B1 NaI, (110) facet, film 9.0 angstroms in thickness by HSEsol -> valence band maximum below the vacuum level 6.44 eV; vs lab value: NaI (Fm-3m): ionisation energy = 7.3 eV (photoemission threshold)
Sn3CGe2 [P3m1], (11-20) facet, film 4.1 angstroms in thickness by PBEsol -> valence band maximum below the vacuum level 4.55 eV